Formula; Functional; Closest Mo(ads)–Si(surf) contact [Å]; Shortest Mo(adsorbate)–Mo(surface) bond length [Å]; r(Mo–P) within the adsorbate [Å]; Longest F-P bond length in the adsorbate [Å]
Mo(PF3) adsorbed on the Si-terminated (112) surface of tetragonal MoSi2; rev-vdW-DF2; 2.45; 3.24; 2.37; 1.59